With optB88-vdW//rev-vdW-DF2, we obtain for adsorbed cyclo-CCH2CH2CHCHCH2CH2CH on the (100) surface of iridium (remark: the same calculation in rev-vdW-DF2 missed its lab check; some starts fell apart, so it may be short-lived) an E_f (vs. CH4(g), H2(g)) of 5.90 eV.